Computed values

Calculations on a free-standing (101) film of 5 cation layers cut from tetragonal (P42/nmc) ZrO2 (indexed on a 3.6 × 3.6 × 5.2 Å cell, with 2 × (O replaced by 2 F) on each face per 45 Å² cell) with one-shot HSE06 on r2SCAN+rVV10 orbitals and geometries (remark: not checked against measurements) yield a surface energy (mean of both faces, relative to the crystal and free HF and H2O at 0 K) of -0.31 J/m2, an energy relative to the bulk monoclinic (P21/c) phase and free HF and H2O at 0 K of 8.8 meV per cation, an energy of the crystal that it was cut from relative to the bulk monoclinic (P21/c) phase of 96.6 meV per cation, an energy change from the bare film (per O replaced by 2 F, taking up HF and giving off H2O, negative if favorable) of -2.085 eV and a change in ionisation energy from the bare film (from the bulk band edge, mean of both faces) of 1.52 eV.
Calculations on the reactant complex of the gas-phase protolysis Cu(acac)2 + HCl → Cu(acac)Cl + Hacac (doublet; Hacac: acetylacetone (enol), acac: acetylacetonate) with r2SCAN-D4//ωB97X-D3(BJ) (remark: not checked against measurements) yield an enthalpy at 298 K relative to the separated reactants of -34.6 kJ/mol.
Calculations on the etch step *IrCl3 + *Cl → IrCl4(g) (the Ir is an adatom, and takes Cl from the terrace) on Ir(111) at a terrace loading of 5.9 Cl/nm² (1.02 nm² slab cell) with r2SCAN+rVV10 (remark: not checked against measurements) yield an activation barrier of 0.49 eV and a reverse barrier (from the adsorbed products) of 0.05 eV.
Calculations on a Ga atom (neighbours O at 1.84, 1.95, 2.02 and 2.06 Å; nearest metal Ga at 2.73 Å; 1.74 Å from the defect) with the most spin in its sphere at an O vacancy (charge +1; the missing O was bonded to 1 In and 2 Ga; nearest metals Ga at 1.7 Å, Ga at 1.8 Å, In at 2.5 Å, In at 3.5 Å and In at 3.8 Å) in amorphous In-Ga oxide (In:Ga = 1:1) with r²SCAN (remark: not checked against measurements; a learned potential made the glass; this method's Ga and In couplings were 30 to 70% too small in two measured radicals; the isotropic part lacks core polarization; this form is never the stable one in HSE06) yield an isotropic ⁶⁹Ga hyperfine coupling of 1307 MHz, a principal ⁶⁹Ga hyperfine value (smallest in size) of 1252 MHz, a principal ⁶⁹Ga hyperfine value (middle in size) of 1253 MHz and a principal ⁶⁹Ga hyperfine value (largest in size) of 1416 MHz.
Calculations on the reaction Rh(CH2CHCHCH2)(Cp)* + O* → Rh(CH2CHCHCH)(Cp)* + OH* on Rh(111) with r2SCAN+rVV10//rev-vdW-DF2 (remark: this method puts whole depositions too far uphill; the slab's lower magnetic state isn't used) yield a reaction energy (each species adsorbed separately) of -0.43 eV.
Calculations on the gas-phase reaction MoCl5 + HOSiH2OSiH2OH → Mo(OSiH2OSiH2OH)Cl4 + HCl (path: proton relay through the neighboring OH; second reactant: a molecular model of a pair of neighbouring silanols; surface modeled: silica) with transition-state theory with Eckart tunneling on ωB97M-V//ωB97X-D3(BJ) (remark: not checked against measurements; the direct proton transfer may be lower; overstated, as the saddle lies below the reactants) yield a log10 of the rate constant in cm³ molecule⁻¹ s⁻¹ (100 °C, high-pressure limit) of -15.3, a log10 of the rate constant in cm³ molecule⁻¹ s⁻¹ (200 °C, high-pressure limit) of -15.7, a log10 of the rate constant in cm³ molecule⁻¹ s⁻¹ (300 °C, high-pressure limit) of -15.9 and a log10 of the rate constant in cm³ molecule⁻¹ s⁻¹ (400 °C, high-pressure limit) of -16.1.
With ωB97M-V/SMD//B3LYP-D4, we obtain for H3PO4-mediated hydrolytic cleavage of the Si–Si bond of the silicon model cluster Si(OH)3-SiH3 in water (3 additional explicit water molecules, 1 M etchant, associative mechanism) (remark: this method missed its lab check) a gas-phase electronic part of the Gibbs energy barrier at 25 °C of 14.8 kJ/mol, a continuum solvation part of the Gibbs energy barrier at 25 °C of 31.8 kJ/mol, a zero-point part of the Gibbs energy barrier at 25 °C of 1.9 kJ/mol, a thermal enthalpy part of the Gibbs energy barrier at 25 °C of -0.3 kJ/mol and an entropic (-TΔS) part of the Gibbs energy barrier at 25 °C of 52.8 kJ/mol.
With HSE06+D3(BJ), we obtain for an Hf2=O• dangling bond near the a-HfO2/1L WS2 interface (depth in a-HfO2 = 1.2 Å, relative to interface 1) (remark: one site in one model; one charge is only metastable; the glass itself may hold the carrier; this method missed its lab check) a transition level above valence band of monolayer WS2 (+1/-1) of -0.15 eV, a transition level below conduction band of monolayer WS2 (+1/-1) of 2.22 eV, a transition level above valence band of amorphous HfO2 (+1/-1) of 1.11 eV, a transition level below conduction band of amorphous HfO2 (+1/-1) of 4.44 eV, a transition level above valence band of monolayer WS2 (0/-1) of -0.38 eV and a transition level below conduction band of monolayer WS2 (0/-1) of 2.45 eV.
Calculations on an F atom (bonded to B) of intact adsorbed BF3 on bare C54-TiSi2(001) (coverage 0.64 per nm²) with r2SCAN ΔSCF on r2SCAN+rVV10 geometries (remark: not checked against measurements; the thin slab distorts; the surface is metastable, as it has a lower form) yield a core-level F 1s binding-energy shift (relative to F bonded to B in gaseous BF3, after adding the adsorbate-free surface's work function) of -4.88 eV, an initial-state part of the F 1s shift (relative to F bonded to B in gaseous BF3, after adding the adsorbate-free surface's work function) of -2.04 eV and a final-state (screening) part of the F 1s shift (relative to F bonded to B in gaseous BF3, after adding the adsorbate-free surface's work function) of -2.84 eV.
Calculations on an O atom (neighbours Zn at 1.98 Å (which has 4 O), In at 2.08 Å (5 O), In at 2.13 Å (5 O), In at 2.54 Å (4 O); 3.09 Å from the defect) at an O vacancy (charge 0; the missing O was bonded to 3 In; nearest metals In at 1.9 Å, In at 2.0 Å, In at 2.1 Å, Zn at 2.9 Å and Ga at 3.4 Å) in InGaZnO4 (amorphous, quench rate = 3 K/ps) with r²SCAN (remark: not checked against measurements; a learned potential made the glass; with the core hole its sign may differ) yield an initial-state O 1s binding-energy shift (relative to its element's mean in the defect-free film) of 0.10 eV and an initial-state O 1s binding-energy shift (relative to the same atom without the defect) of -0.45 eV.
With r2SCAN-D4//PBE0-D3(BJ), we obtain for the gas-phase reaction Al(CH3CH(CH2)CH3)2Cp → Al(CH3CH(CH2)CH3)(CH3CHCH2)Cp + CH3 (remark: not checked against measurements) a reaction enthalpy at 298 K of 292.0 kJ/mol.
With RPBE on rescaled rev-vdW-DF2 geometries, we obtain for the Ga_Rh substitutional defect 0.5 Å beneath the Si-terminated MnP-type RhSi(011) surface (cell edges b₀ < a₀ < c₀, Ga sits off the site in the optimized structure) (remark: the same calculation in rev-vdW-DF2 missed its lab check on pure metals; reference state: a whole plane shifted sideways, so it may depend on the slab's size) a segregation energy (from the like site 3.3 Å deep, negative if this site is favored) of -0.59 eV.
Calculations on a wurtzite-phase Zn0.67Mg0.33O (0001) layer between two grounded Ti-terminated TiN (111) contacts (8-cation-layer film, minority cations ordered in zigzag chains, rocksalt TiN electrodes strained to the film lattice, monodomain) with PBEsol on r2SCAN+rVV10 geometries (remark: the same calculation in r2SCAN+rVV10 missed its lab check; the electrode is strained by up to 6.1%; an interface reacted; carriers spilled into the film in r2SCAN+rVV10, so barriers and fields reflect a pinned band edge, not the interface; includes any change in the interface's bonding) yield a change in the electron barrier on polarization switching (pointing away from the electrode minus toward it) of -1.24 eV.
With r²SCAN, we obtain for an In atom (bonded to 5 O; 2.54 Å from the defect) at interstitial H (charge -1; as a hydroxyl; nearest metals In at 2.4 Å, In at 2.5 Å, In at 2.9 Å, Ga at 2.9 Å and Ga at 3.3 Å) in a-In–Ga–Zn–O with cation ratio In:Ga:Zn = 3:1:1 (remark: such values missed their lab check, which had only other elements; a learned potential made the glass; metals trap two of the electrons, and in HSE06 such forms are almost never as stable as charge +1) a quadrupole coupling C_Q of ¹¹⁵In of 405 MHz and a field-gradient asymmetry η of 0.34.
Calculations on the gas-phase reaction ZnCl(O2CH) → ZnCl + O2CH with PBE0-D3(BJ) (remark: not checked against measurements) yield a bond dissociation enthalpy at 298 K of 401.7 kJ/mol and a reaction entropy at 298 K and 1 bar of 165 J/(mol K).
With ωB97X-D3(BJ), we obtain for gaseous GeCl(OMe) (name: chloro(methoxo)germanium) a Ge-Cl distance of 2.208 Å, a Ge-O distance of 1.759 Å and a Cl-Ge-O angle of 101 degrees.